DFT results

YInN2 in Cmmm; PBEsol; ρ_calc 7.142 g/cm^3; avg. NN distance r_NN 2.341 Å; a-axis lattice constant 6.713 Å; b lattice parameter 13.34 Å; unit cell dimension c 4.812 Å; mean distance d_avg of the 6 nearest atoms from the Y site 2.389 Å
WSe2 in Pnma; rVV10; ρ_calc 8.585 g/cm^3; avg. NN distance r_NN 2.586 Å; a-axis lattice constant 6.001 Å; b lattice parameter 3.353 Å; unit cell dimension c 13.14 Å; mean distance d_avg of the 3 nearest atoms from the Se site 2.613 Å; vs experiment: WSe2 (P63/mmc): density = 9.2 g/cm³
HfZrSnTe6 in P3m1; PBE+D3(BJ); ρ_calc 7.201 g/cm^3; avg. NN distance r_NN 2.903 Å; a-axis lattice constant 3.958 Å; unit cell dimension c 19.62 Å; mean distance d_avg of the 3 nearest atoms from the Te site 2.903 Å
NiPt2 in Fm-3m; PBE; ρ_calc 15.57 g/cm^3; avg. NN distance r_NN 2.496 Å; a-axis lattice constant 5.763 Å; mean distance d_avg of the 4 nearest atoms from the Pt site 2.496 Å
VTaC2 in P4/mmm; PBE; ρ_calc 10.33 g/cm^3; avg. NN distance r_NN 2.169 Å; a-axis lattice constant 3.079 Å; unit cell dimension c 4.338 Å; mean distance d_avg of the 6 nearest atoms from the V site 2.175 Å
Ba3CaP2O in P4/mmm; PBE; ρ_calc 3.656 g/cm^3; avg. NN distance r_NN 2.724 Å; a-axis lattice constant 4.534 Å; unit cell dimension c 11.71 Å; mean distance d_avg of the 2 nearest atoms from the Ca site 2.691 Å
PbI2 in P4_2/mnm; PBE; ρ_calc 5.324 g/cm^3; avg. NN distance r_NN 3.256 Å; a-axis lattice constant 7.692 Å; unit cell dimension c 4.861 Å; mean distance d_avg of the 6 nearest atoms from the Pb site 3.261 Å; vs experiment: PbI2 (P-3m1): density = 6.2 g/cm³ (300 K)
LiMgAlF6 in P312; PBEsol; ρ_calc 3.228 g/cm^3; avg. NN distance r_NN 1.858 Å; a-axis lattice constant 4.826 Å; unit cell dimension c 4.392 Å; mean distance d_avg of the 6 nearest atoms from the Mg site 2.020 Å
Ti2C in Fd-3m, +0.8% biaxial strain in the (110) plane; PBEsol; ρ_calc 4.530 g/cm^3; avg. NN distance r_NN 2.092 Å; shortest center-to-vertex distance in the C coordination polyhedron 2.089 Å; maximum first-shell C–neighbour separation r_max 2.098 Å; out-of-plane strain normal to (110) -0.435 %
BiGaS2Te in Imm2; r2SCAN; ρ_calc 4.699 g/cm^3; avg. NN distance r_NN 2.468 Å; a-axis lattice constant 7.056 Å; b lattice parameter 7.462 Å; unit cell dimension c 12.63 Å; mean distance d_avg of the 4 nearest atoms from the Bi site 2.839 Å
InSb3Se2Te4 in R3m; PBE+D3(BJ); ρ_calc 6.529 g/cm^3; avg. NN distance r_NN 2.934 Å; a-axis lattice constant 4.191 Å; unit cell dimension c 57.62 Å; mean distance d_avg of the 3 nearest atoms from the In site 2.740 Å
diamond-cubic Ge in Fd-3m; PBE; ρ_calc 5.032 g/cm^3; avg. NN distance r_NN 2.497 Å; a-axis lattice constant 5.766 Å; mean distance d_avg of the 4 nearest atoms from the Ge site 2.497 Å; vs experiment: density = 5.32 g/cm³ (α), a = 5.646 Å (cubic)
LaSc2FeO6 in R3; PBEsol; ρ_calc 5.180 g/cm^3; avg. NN distance r_NN 2.060 Å; a-axis lattice constant 5.447 Å; unit cell dimension c 14.25 Å; mean distance d_avg of the 6 nearest atoms from the Sc site 2.101 Å
rhombohedral LaGaO3, input structure in space group R-3c; PBE; ρ_calc 6.992 g/cm^3; avg. NN distance r_NN 2.087 Å; a-axis lattice constant 5.600 Å; unit cell dimension c 13.46 Å; shortest interatomic distance involving Ga 2.006 Å; vs experiment: a = 5.579, c = 13.54 Å (high-temperature, LaAlO3 type, high-temperature phase, hexagonal axes); LaGaO3 (perovskite, Pnma): density = 7.208 g/cm³ (from unit-cell volume)
FeS in P63/mmc; PBEsol; ρ_calc 6.215 g/cm^3; avg. NN distance r_NN 2.275 Å; a-axis lattice constant 3.287 Å; unit cell dimension c 5.021 Å; mean distance d_avg of the 6 nearest atoms from the Fe site 2.275 Å; vs experiment: FeS (phase not stated): density = 4.84 g/cm³ (293 K)
Sc2As2Te3 in R-3m; PBE+D3(BJ); ρ_calc 5.847 g/cm^3; avg. NN distance r_NN 2.864 Å; a-axis lattice constant 3.755 Å; unit cell dimension c 43.44 Å; mean distance d_avg of the 12 nearest atoms from the As site 3.366 Å